Simulation summary

When the reaction O-H* + Hf(MeCp)2Me(OMe) → O-Hf(MeCp)2Me* + MeOH (Hf(MeCp)2Me(OMe) = methoxo(methyl)bis(methylcyclopentadienyl)hafnium) at a full inhibitor layer of trimethoxy(propyl)silane (bound by Si(nPr)(OMe)3 + H* → SiC5H13O2* + CH4O; 2.8 per nm²), less one molecule per cell, on amorphous SiO2 with 4.1×10¹⁴ OH/cm² (in-plane cell area 1.45 nm²) is calculated with rev-vdW-DF2//r2SCAN+rVV10 (remark: not checked against measurements; one patch of a glass that a learned potential made; the slab has a lower form), the energy of the transition state with respect to the separated reactants is 0.20 eV, the activation energy from the adsorbed state is 0.97 eV, the ETS(inhibited) − ETS(uninhibited), each at its best site is 0.92 eV and the reaction energy to the fully separated products, referenced to the separated reactants is 0.16 eV.